{"formula": "the gas-phase dissociation TiF2(OH)2⁻ → TiF(OH)2 + F⁻", "xc": "ωB97M-V//ωB97X-D3(BJ)", "remark": "not checked against measurements", "dissociation energy at 0 K [eV]": 3.32}
{"formula": "amorphous SiO2 with 4.1 OH/nm²", "case": "reaction [C3H8Si]H* + RuO4 → [C3H8Si]ORuO2(OH)* at a full inhibitor layer of (dimethylamino)trimethylsilane (bound by SiMe3(NMe2) + H* → SiC3H9* + C2H7N; 2.8 per nm²), less one molecule per cell,, supercell area 1.45 nm², p_gas = 10 Pa", "xc": "transition-state theory on r²SCAN+rVV10", "remark": "not checked against measurements; one patch of a glass that a learned potential made; the slab has a lower form; with estimated vibrations", "Arrhenius activation energy of the reaction from the adsorbed state (250 °C) [eV]": 1.22, "log10 of the prefactor of the reaction from the adsorbed state in s⁻¹ (250 °C)": 11.6, "log10 of the rate constant of the reaction from the adsorbed state in s⁻¹ (250 °C)": -0.2, "log10 of the reverse rate constant in s⁻¹ (250 °C)": -2.2, "log10 of the reaction probability per collision (250 °C)": -11.9}
{"formula": "Cu", "sg": "Fm-3m", "case": "freestanding 3.1-nm-thick (111)-oriented thin film, slab of 15 atomic layers, ordered H adlayer (9 atoms/nm²) on the top surface", "xc": "RPBE on rescaled r²SCAN geometries", "density of states at the Fermi level (per atom of the conductor) [states/(eV atom)]": 0.325}
{"formula": "beta-SiC", "case": "tantalum substituting for silicon (Ta_{Si}), q = +1", "xc": "HSE", "remark": "from a small supercell, whose images affect the defect strongly", "distance from Ta to C (the 4 nearest C) [Å]": 2.01, "stretching force constant between Ta and C (the 4 nearest C) [eV/Å²]": 18.1}
{"formula": "(CH3)2NNH2(ads) → N(CH3)2(ads) + NH2(ads) on W(110)", "xc": "harmonic transition-state theory on r²SCAN+rVV10//rev-vdW-DF2", "remark": "the same calculation in rev-vdW-DF2 missed its lab check on barriers", "log10 of the forward rate constant in s⁻¹ (200 °C)": 9.8, "log10 of the forward rate constant in s⁻¹ (300 °C)": 10.4, "log10 of the forward rate constant in s⁻¹ (400 °C)": 10.9, "log10 of the backward rate constant in s⁻¹ (300 °C, per site at unit coverages)": -12.7, "log10 of the reaction probability per collision from the gas (300 °C)": 0.0}
{"formula": "Rh2Si", "sg": "Pnma", "case": "Rh vacancy", "xc": "RPBE + transition-state theory with r²SCAN vibrations", "remark": "the same calculation in r2SCAN missed its lab check on diffusion in compounds", "log10 of the defect's own diffusion coefficient in cm²/s at 300 °C (along a)": -13.6}
{"formula": "amorphous GaZnO_x (Ga/Zn = 1/5)", "case": "O atom (neighbours Zn at 1.93 Å (which has 3 O), Zn at 2.03 Å (4 O), Zn at 2.07 Å (3 O), Zn at 2.14 Å (4 O); 3.1 Å from the defect) at an O vacancy holding one H (charge 0; as H on metal; the missing O was bonded to 4 Zn; nearest metals Zn at 1.7 Å, Zn at 2.1 Å, Zn at 2.2 Å, Zn at 2.7 Å and Ga at 3.2 Å)", "xc": "LAK on r²SCAN geometries", "remark": "not checked against measurements; a learned potential made the glass; it may ionize in a larger cell; this form is never the stable one in HSE06", "isotropic ¹⁷O hyperfine coupling [MHz]": -119, "principal ¹⁷O hyperfine value (smallest in size) [MHz]": -112, "principal ¹⁷O hyperfine value (middle in size) [MHz]": -113, "principal ¹⁷O hyperfine value (largest in size) [MHz]": -132}
{"formula": "the aqueous equilibrium [Mn(OH)2(H2O)4] ⇌ [Mn(OH)3(H2O)2]⁻ + H2O + H⁺", "xc": "PBE0-D3(BJ)/SMD//B3LYP-D4 with 12 explicit outer waters", "remark": "the same calculation in ωB97M-V/SMD missed its lab check; the method's mean absolute error on like measurements is 2.2 log units", "pKa at 25 °C": 10.3}